{"compound": "a-InGaZnO₄ obtained at a quenching rate of 3 K ps⁻¹", "system": "Zn atom (bonded to 4 O; to 5 O without the defect; 2.67 Å from the defect) at an O vacancy (charge 0; the missing O was bonded to 1 In, 1 Ga and 2 Zn; nearest metals In at 1.5 Å, Ga at 1.8 Å, Zn at 2.2 Å, Zn at 2.7 Å and Ga at 3.5 Å)", "method": "DFT (r2SCAN)", "remark": "such values missed their lab check; a learned potential made the glass; includes a lasting rearrangement of the glass", "C_Q(⁶⁷Zn) [MHz]": 32.1, "EFG asymmetry parameter η": 0.58}